{"compound": "HfNb2B4", "space_group": "Immm", "system": "(114) surface", "method": "DFT (r2SCAN)", "work function [eV]": 3.73}
{"compound": "Al5Ba(10-11) surface", "space_group": "#191", "method": "DFT-PBEsol", "work function [eV]": 3.92}
{"compound": "TaZr4N4(001) surface", "space_group": "#87", "method": "DFT (r2SCAN)", "work function [eV]": 2.91}
{"compound": "Be4Nb(105) surface", "space_group": "#139", "method": "DFT (r2SCAN)", "work function [eV]": 4.04}
{"compound": "Ce3FeC3", "space_group": "Cmcm", "system": "(010) surface", "method": "DFT (r2SCAN)", "work function [eV]": 2.48}
{"compound": "Al3Ta2Hf2(20-21) surface", "space_group": "#191", "method": "DFT (r2SCAN)", "work function [eV]": 3.90}
{"compound": "SnFe5(31-1) surface", "space_group": "#12", "method": "DFT (r2SCAN)", "work function [eV]": 3.93}
{"compound": "HfNb2C2", "space_group": "R-3m", "system": "(01-15) surface", "method": "DFT (r2SCAN)", "work function [eV]": 4.08}
{"compound": "MgAg7Zn4", "space_group": "P-1", "system": "(001) surface", "method": "DFT (r2SCAN)", "work function [eV]": 4.55}
{"compound": "Zn2CdZr(111) surface", "space_group": "#123", "method": "DFT (r2SCAN)", "work function [eV]": 3.90}
{"compound": "Sc4ZrN4", "space_group": "I4/m", "system": "(310) surface", "method": "r²SCAN+rVV10", "work function [eV]": 2.61}
{"compound": "L12 Zn3Nb(310) surface", "method": "r²SCAN+rVV10", "work function [eV]": 4.08}
{"compound": "GaFeMn(013) surface", "space_group": "#62", "method": "DFT (r2SCAN)", "work function [eV]": 4.32}
{"compound": "Mo5Ge3(001) surface", "space_group": "#140", "method": "DFT (r2SCAN)", "work function [eV]": 4.32}
{"compound": "Sc3SnB", "space_group": "Pm-3m", "system": "(310) surface", "method": "DFT-PBEsol", "work function [eV]": 3.38}
{"compound": "CaZrNi2As2", "space_group": "P63/mmc", "system": "(10-14) surface, no spin", "method": "r²SCAN+rVV10", "work function [eV]": 3.81}
{"compound": "Pd7Au5", "space_group": "C2/m", "system": "(100) surface", "method": "DFT (r2SCAN)", "work function [eV]": 5.21}
{"compound": "V3Ta2C4(001) surface", "space_group": "#12", "method": "DFT (r2SCAN)", "work function [eV]": 3.82}
{"compound": "ReNbSi(112) surface", "space_group": "#62", "method": "DFT (r2SCAN)", "work function [eV]": 4.63}
{"compound": "L12 TaIr3", "space_group": "Pm-3m", "system": "(211) surface", "method": "DFT (r2SCAN)", "work function [eV]": 4.82}
{"compound": "Ti3ON(11-1) surface", "space_group": "#12", "method": "DFT (r2SCAN)", "work function [eV]": 3.45}
{"compound": "beta-Al3Dy(02-27) surface", "method": "DFT-PBEsol", "work function [eV]": 4.07}
{"compound": "CoPt3Si8", "space_group": "Pm-3m", "system": "(111) surface, no spin", "method": "DFT (LDA)", "work function [eV]": 4.75}
{"compound": "Co2NbGa", "space_group": "P4/mmm", "system": "(111) surface", "method": "r²SCAN+rVV10", "work function [eV]": 4.43}